With r2SCANh, we obtain for Mg11InSe4S8 in P1, #1 (no spin) a formation energy of -1.50 eV per atom.
With DFT (r2SCAN), we obtain for NaBa3CuTe4 in R3m, #160 a formation energy of -1.56 eV per atom.
With DFT (r2SCAN), we obtain for Y2Hf3N6 in C2/m a formation energy of -1.91 eV per atom.
With hybrid DFT (HSE06), we obtain for Ba7BiCu4Ir4O24 in P1, #1 a formation energy of -1.50 eV per atom.
Calculations on KZn7Pd7NbF48 in P1, #1 with r2SCAN0 yield a formation energy of -2.12 eV per atom.
Calculations on Yb3Ni7B2 in P6_3/mmc, #194 with DFT (r2SCAN) yield a formation energy of -0.44 eV per atom.
With DFT (r2SCAN), we obtain for MgHf2TiN4 in P3_121, #152 a formation energy of -1.80 eV per atom.
Calculations on La4Zn3O9 in Pnma, #62 with r2SCAN+U yield a formation energy of -2.94 eV per atom.